First-principles data

Compound, Space group, System, Functional, Remark, Result, measured
Sc5YN6, P-3m1, (0001) in-plane biaxial strain of +2.4%, PBEsol, -, ε_⊥ (normal to the (0001) plane) -1.116 %, -
Si3H, -, sheet, LDA, without LO-TO splitting, highest Γ-point phonon frequency 2102 1/cm, -
Ga3AlSb4, R3m, -2% uniaxial strain along [0001], PBE, -, lattice parameter a 4.422 angstrom; lattice parameter c 42.12 angstrom; ρ_calc 5.052 g/cm3; average nearest-neighbor distance ⟨d_NN⟩ 2.665 angstrom; minimum distance from Al to its nearest neighbors 2.671 angstrom; maximum first-shell bond length around aluminum 2.689 angstrom, -
wurtzite boron phosphide, P6_3mc, (0001) in-plane biaxial strain of +0.5%, GFN1-xTB (tight binding), doubtful, electron effective mass 0.55 m₀, "unstrained BP (zincblende, F-43m): electron mass 0.67 m_e (300 K)"
MoZrN2, P-6m2, (10-10) in-plane biaxial strain of -1%, PBEsol, -, "near-Fermi-level density of states (DOS, window half-width ≈ 0.2 eV) 0.553 states/eV per atom; ΔE vs. the undeformed cell 3.580 meV/atom; average in-plane stress (tensile positive) -5.346 GPa", -
Ba2FeTaO6 (barium iron tantalate), P4/mmm, ferromagnetic (110) planes stacked antiferromagnetically, PBE, -, highest spin moment of any atom 3.787 μ_B; energy relative to the ferromagnetically initialized state -81.84 meV per Fe atom, -
SnSi5Ge6, P-4m2, +2.25% shear strain between [110] and [001], PBE, doubtful: the gap is so narrow that the bands may be inverted, m_h* (harmonic average over directions) 0.104 m₀, -
fluorite-type stannic oxide, Fm-3m, -, PBE, -, Voigt–Reuss–Hill shear modulus 53.63 GPa; modulus of elasticity (Hill average) 146.8 GPa; energy difference ΔE vs. the rutile-type polymorph 252.1 meV/atom, "SnO2 (P42/mnm): Young's modulus 263 GPa (298 K); SnO2 (cassiterite (rutile structure), P42/mnm): shear modulus 101.8 GPa (298 K, isotropic average)"
SrBaSb4O12, P2/m, (001) in-plane biaxial strain of -2.25%, HSE06@PBE, -, calculated VBM–CBM gap 4.88 eV, -
YAlTaNbO8, P2, +1% uniaxial strain along [010], r2SCAN, -, calculated lowest direct band-gap energy E_dir 3.908 eV, -
Zr2SSeTe2, P3m1, shear strain of +2.25% between the [11-20] and [1-100] directions, PBE+D3(BJ), -, "near-Fermi-level density of states (DOS, window half-width ≈ 0.2 eV) 0.225 states/eV per atom; ΔE vs. the undeformed cell 1.325 meV/atom; shear stress τ 0.748 GPa", -
CsGeI3 (caesium germanium iodide), P4/mbm, -, r2SCAN, "doubtful: differences from other cells or methods may come from unequal k-meshes, smearings or other settings", lattice parameter a 8.395 angstrom; lattice parameter c 5.982 angstrom; ρ_calc 4.618 g/cm3; average nearest-neighbor distance ⟨d_NN⟩ 3.207 angstrom, -
wurtzite SiGe, P63mc, -, PBE, -, relative energy vs. the I-4m2 polymorph 17.33 meV/atom, -
LiSr2Mn3O6, Fmmm, -, PBE+U, -, total magnetic moment per atom 0.83 μB/atom, -
AgNi, P4/mmm, -, EAM (force field), -, bulk modulus 127 GPa, -
CdSnSSe, Pmm2, -, HSE06, -, calculated VBM–CBM gap 0.93 eV, -